Computed values

[SCAN] LaNbO4 (space group P-4m2, #115) (remark: doubtful: it includes the strain energy of another functional's geometry): formation energy = -3.08 eV/atom
[PBEsol] AuInCr4Se8 (space group F-43m, #216): net magnetic moment = 0.85 μB/atom
[revPBE] SiSn (space group C2/c, #15), +1% biaxial strain in the (001) plane: calculated smallest direct gap = 0.371 eV
[PBE] CoB2Si12 (space group Imma, #74): calculated gap between filled and empty bands at the mesh's k-points, which can be wider than the band gap (0 if under 0.1 eV) = 0.00 eV
[PBEsol] BaSr3Si4N8 (space group Cm, #8), +1.5% biaxial strain in the (001) plane: hole mass (harmonic mean over directions) = 0.832 m_e, energy relative to the unstrained cell = 4.230 meV/atom, mean in-plane stress, positive in tension = 3.249 GPa
[r2SCAN] Y2InGaSe6 (space group P-3m1, #164): volume = 29.2 Å³/atom
[AM05] K2AuFeH6 (space group P4/mmm, #123): density of states within about 0.2 eV of the Fermi level = 0.531 states/eV per atom, spin polarisation near the Fermi level = -80.63 %, largest spin moment on one atom = 1.915 μB
[PBE+D3(BJ)] PbSnAs2 (space group R3m), on the lattice of PbSnP2: mean distance to the nearest neighbour = 2.631 Å, mean distance from the As site to its first shell of neighbours = 2.673 Å
[PBE] SnPbSi (space group Cm, #8), on the lattice of SnGeSi (remark: doubtful): density of states within about 0.2 eV of the Fermi level = 0.051 states/eV per atom
[PBE+D3] P-AuBr, -2.4% biaxial strain in the (001) plane (remark: doubtful): hole mass (harmonic mean over directions) = 0.769 m_e
[PBE] PtSSe, nanosheet, +3% biaxial strain in its plane: electron affinity = 4.60 eV
[rev-vdW-DF2] Sn2Ge2Se3Te (space group Pm, #6), +1.5% biaxial strain in the (001) plane, other dimensions held: mean distance to the nearest neighbour = 2.691 Å, shortest distance from Ge to its first shell of neighbours = 2.587 Å, longest distance from Ge to its first shell of neighbours = 2.828 Å
[SCAN] In4AlP5 (space group Imm2, #44) (remark: doubtful: it includes the strain energy of another functional's geometry): formation energy = -0.42 eV/atom
[rev-vdW-DF2] MoSeTe (space group P-6m2, #187), +3.6% biaxial strain in the (0001) plane: energy relative to the unstrained cell = 30.40 meV/atom, mean in-plane stress, positive in tension = 5.705 GPa
[PBE] Pb2ZrTiO6 (space group P4mm, #99): lattice constant a = 4.002 Å, lattice constant c = 8.911 Å, density = 7.557 g/cm³, mean distance to the nearest neighbour = 2.068 Å
[HSE06@PBE] BeCdZnS3 (space group P3m1, #156): calculated band gap = 2.77 eV
[HSEsol+SOC] NaF (space group Fm-3m, #225), on the lattice of AgF: calculated smallest direct gap = 7.521 eV; vs measured: unstrained NaF (NaCl structure, Fm-3m): band gap = 11.6 eV
[PBEsol] AlBN2 (space group Pmc21), +1% uniaxial strain along [100]: energy relative to the unstrained cell = 1.078 meV/atom, uniaxial stress, positive in tension = 4.465 GPa
[PBE+D3(BJ)] WMoN2Cl2 (space group P-6m2, #187), at 5 GPa: lattice constant a = 2.949 Å, lattice constant c = 10.36 Å, density = 8.060 g/cm³, mean distance to the nearest neighbour = 2.267 Å, mean distance from the Cl site to its 13 nearest neighbours = 2.840 Å
[LDA] Li2CuO2 (space group C2/c, #15), -1% uniaxial strain along [100]: longest distance from Cu to its first shell of neighbours = 1.814 Å
[PBE] C15 NbCo2 (space group Fd-3m), +2% biaxial strain in the (001) plane, other dimensions held (remark: doubtful): energy relative to the unstrained cell = 15.29 meV/atom
[PET-MAD-S 1.6 (machine-learned potential)] cubic K2SnCl6 (space group Fm-3m, #225), +2.25% biaxial strain in the (001) plane: lowest optical phonon at the zone centre (negative if imaginary) = -41.01 cm⁻¹
[PBE] WGe (space group P-6m2, #187): volume = 16.1 Å³/atom
[PBE] MnVO4 (space group P21/c): lattice constant a = 5.360 Å, lattice constant b = 4.544 Å, lattice constant c = 5.397 Å, density = 4.741 g/cm³, mean distance to the nearest neighbour = 1.893 Å, β of the conventional cell = 115.2 °
[HSE06] ScGaN2 (space group P3m1), on the lattice of ScInN2: calculated smallest direct gap = 2.468 eV
[LDA] A15 V3Ge (space group Pm-3n, #223): lattice constant a = 4.665 Å, density = 7.375 g/cm³, mean distance to the nearest neighbour = 2.401 Å, shortest distance from Ge to its first shell of neighbours = 2.608 Å, longest distance from Ge to its first shell of neighbours = 2.608 Å; vs measured: a = 4.769 Å (beta-W type (A15), X-ray diffraction)
[MACE-MPA-0+D3(BJ) (machine-learned potential)] CdZn3O4 (space group P1, #1), P1 order with 42% unlike pairs: formation energy = -1.44 eV/atom
[HSE06] Al2PAs (space group P-4m2, #115): calculated band gap = 1.92 eV
[LDA] BC8 Si, +1% biaxial strain in the (001) plane (remark: without LO-TO splitting): highest zone-center phonon frequency = 464 cm-1; vs measured: unstrained Si (Fd-3m): highest zone-centre phonon = 520 cm⁻¹ (Raman scattering)
[MACE-MPA-0+D3(BJ) (machine-learned potential)] Ce2CdSnO6 (space group R3, #146): elastic constant C44 = 36.58 GPa, Poisson's ratio (Hill average) = 0.340, longitudinal speed of sound in a polycrystal = 4.271 km/s, transverse speed of sound in a polycrystal = 2.101 km/s, elastic Debye temperature = 282.4 K
[LDA] WMoS3Se (space group P3m1), +2.4% biaxial strain in the (0001) plane, other dimensions held: mean electron effective mass = 0.36 m_e
[PBEsol] Zr7Co6 (space group R-3m, #166), on the lattice of Nb7Co6: mean distance to the nearest neighbour = 2.527 Å, mean distance from the Zr site to its first shell of neighbours = 2.814 Å